First-principles data

We ran r2SCAN meta-GGA on HfCu$_2$As$_2$ (P-3m1) and found that its shear modulus is 48 GPa and its Young's modulus is 128 GPa.